Simulation summary

When Zn3CuO4 (No. 221) is calculated with rVV10 (remark: doubtful: the cell and its end members may not have kept one structure), the energy of mixing from ZnO and CuO in the Fm-3m structure is -0.366 meV/atom.